Simulation summary

solid C11H23PSi (SMILES C[Si](C)(C)P1C2CCCC1CCC2), molecular crystal, space group P21/c, Z = 4 in the primitive cell by rev-vdW-DF2 -> average length of the Si–P bonds 2.286 Å, average length of the Si–C bonds 1.891 Å, intermolecular d_min(H···H) 2.16 Å, shortest intermolecular d(P···H) 2.93 Å, shortest intermolecular d(C···H) 2.82 Å